Simulation summary

At the r2SCAN level, CaPd2Bi in Pmmn shows a mean Ca Bader volume of 13.7 Å3, a mean Pd Bader volume of 22.4 Å3 and a mean Bi Bader volume of 28.1 Å3.
According to r2SCAN, Sr2LaCu4O8 in Cmmm has a mean Sr Bader volume of 16.9 Å3, a mean La Bader volume of 16.9 Å3, a mean Cu Bader volume of 11.2 Å3 and a mean O Bader volume of 12.8 Å3.
At the r2SCAN+U level, MnCr2AsO8 in Cmmm shows a mean Mn Bader volume of 6.7 Å3, a mean Cr Bader volume of 7.0 Å3, a mean As Bader volume of 5.9 Å3 and a mean O Bader volume of 10.8 Å3.
According to r2SCAN, Y5Co2Cu in I4/mcm has a mean Y Bader volume of 19.7 Å3, a mean Co Bader volume of 26.8 Å3 and a mean Cu Bader volume of 36.0 Å3.
At the r2SCAN+rVV10 level, Na2LiGaI4 in P2/m shows a mean Na Bader volume of 10.2 Å3, a mean Li Bader volume of 4.6 Å3, a mean Ga Bader volume of 23.3 Å3 and a mean I Bader volume of 52.1 Å3.
According to r2SCAN, ScRhPtGa in I-4m2 has a mean Sc Bader volume of 9.3 Å3, a mean Rh Bader volume of 18.2 Å3, a mean Pt Bader volume of 21.1 Å3 and a mean Ga Bader volume of 12.8 Å3.
At the r2SCAN+rVV10 level, C14H14INO in P21 shows a mean C Bader volume of 9.4 Å3, a mean H Bader volume of 6.3 Å3, a mean O Bader volume of 19.0 Å3, a mean N Bader volume of 15.5 Å3 and a mean I Bader volume of 46.7 Å3.
At the r2SCAN level, manganese disulfide in Fd-3m shows a mean Mn Bader volume of 9.0 Å3 and a mean S Bader volume of 23.4 Å3.
At the r2SCAN level, Sc2Pt2Ga3Sn in Cm shows a mean Sc Bader volume of 11.7 Å3, a mean Pt Bader volume of 24.6 Å3, a mean Ga Bader volume of 15.9 Å3 and a mean Sn Bader volume of 22.1 Å3.
At the r2SCAN+rVV10 level, K5PdO2I in P4/mmm shows a mean K Bader volume of 22.9 Å3, a mean Pd Bader volume of 39.7 Å3, a mean O Bader volume of 17.7 Å3 and a mean I Bader volume of 58.9 Å3.
At the r2SCAN level, Ba2Zn15In2 in R-3m shows a mean Ba Bader volume of 24.9 Å3, a mean Zn Bader volume of 17.1 Å3 and a mean In Bader volume of 21.0 Å3.
At the r2SCAN level, Ta2Co3Ge in P63/mmc shows a mean Ta Bader volume of 14.1 Å3, a mean Co Bader volume of 11.9 Å3 and a mean Ge Bader volume of 13.7 Å3.
According to r2SCAN, Rb2LaNb2O7Cl in P4/mmm has a mean Rb Bader volume of 27.1 Å3, a mean La Bader volume of 17.3 Å3, a mean Nb Bader volume of 9.3 Å3, a mean O Bader volume of 14.9 Å3 and a mean Cl Bader volume of 33.4 Å3.
At the r2SCAN level, LaPdPt2Ga2 in P-3m1 shows a mean La Bader volume of 21.2 Å3, a mean Pd Bader volume of 16.6 Å3, a mean Pt Bader volume of 24.1 Å3 and a mean Ga Bader volume of 13.3 Å3.
According to r2SCAN, ScAu4In in C2/m has a mean Sc Bader volume of 10.2 Å3, a mean Au Bader volume of 21.4 Å3 and a mean In Bader volume of 16.4 Å3.
At the r2SCAN+U+rVV10 level, Rb2InTiCl6 in P21/c shows a mean Rb Bader volume of 28.1 Å3, a mean In Bader volume of 28.5 Å3, a mean Ti Bader volume of 9.6 Å3 and a mean Cl Bader volume of 33.1 Å3.
According to r2SCAN+rVV10, Y8CN3 in R-3m has a mean Y Bader volume of 20.8 Å3, a mean C Bader volume of 21.0 Å3 and a mean N Bader volume of 16.9 Å3.
According to r2SCAN+rVV10, C12H18Br2N2O2 in P-1 has a mean C Bader volume of 10.3 Å3, a mean H Bader volume of 4.9 Å3, a mean O Bader volume of 21.1 Å3, a mean N Bader volume of 11.0 Å3 and a mean Br Bader volume of 40.8 Å3.
According to r2SCAN, Gd2Hf2O7 in Fd-3m has a mean Gd Bader volume of 14.6 Å3, a mean Hf Bader volume of 9.9 Å3 and a mean O Bader volume of 13.9 Å3.
According to r2SCAN, Ti4CBi2N in P-3m1 has a mean Ti Bader volume of 10.2 Å3, a mean C Bader volume of 14.8 Å3, a mean Bi Bader volume of 28.3 Å3 and a mean N Bader volume of 12.8 Å3.
According to r2SCAN+U, SrCr10O15 in Cmce has a mean Sr Bader volume of 17.7 Å3, a mean Cr Bader volume of 7.9 Å3 and a mean O Bader volume of 11.7 Å3.
At the r2SCAN+U level, LiCo(CO3)2 in R-3 shows a mean Li Bader volume of 3.1 Å3, a mean Co Bader volume of 7.2 Å3, a mean C Bader volume of 2.7 Å3 and a mean O Bader volume of 11.6 Å3.
According to r2SCAN, Mg4Co2In5 in P2/m has a mean Mg Bader volume of 6.6 Å3, a mean Co Bader volume of 22.8 Å3 and a mean In Bader volume of 30.1 Å3.
At the r2SCAN+rVV10 level, BF3 in P21/c shows a mean B Bader volume of 1.2 Å3 and a mean F Bader volume of 16.0 Å3.
At the r2SCAN+U level, MgMn5O8 in I-4m2 shows a mean Mg Bader volume of 5.4 Å3, a mean Mn Bader volume of 8.8 Å3 and a mean O Bader volume of 13.3 Å3.
At the r2SCAN+rVV10 level, K3Np2PuSe6 in C2/m shows a mean K Bader volume of 21.5 Å3, a mean Np Bader volume of 22.4 Å3, a mean Pu Bader volume of 22.0 Å3 and a mean Se Bader volume of 38.5 Å3.
According to r2SCAN, Sr2AlGe3 in Fmmm has a mean Sr Bader volume of 20.4 Å3, a mean Al Bader volume of 16.1 Å3 and a mean Ge Bader volume of 32.1 Å3.
At the r2SCAN level, CsNaGa2H8 in R-3 shows a mean Cs Bader volume of 39.2 Å3, a mean Na Bader volume of 10.5 Å3, a mean Ga Bader volume of 17.5 Å3 and a mean H Bader volume of 14.2 Å3.
At the r2SCAN level, Ca2MgRhO6 in P21/c shows a mean Ca Bader volume of 11.3 Å3, a mean Mg Bader volume of 4.4 Å3, a mean Rh Bader volume of 9.4 Å3 and a mean O Bader volume of 12.9 Å3.
At the r2SCAN level, Sc2AgSi3 in Fmmm shows a mean Sc Bader volume of 11.7 Å3, a mean Ag Bader volume of 22.2 Å3 and a mean Si Bader volume of 20.0 Å3.
At the r2SCAN level, Y4SnC2S in P-6m2 shows a mean Y Bader volume of 15.1 Å3, a mean Sn Bader volume of 38.8 Å3, a mean C Bader volume of 20.8 Å3 and a mean S Bader volume of 26.7 Å3.
According to r2SCAN, Sr2MgAu3In4 in P-4m2 has a mean Sr Bader volume of 20.5 Å3, a mean Mg Bader volume of 8.3 Å3, a mean Au Bader volume of 31.5 Å3 and a mean In Bader volume of 27.0 Å3.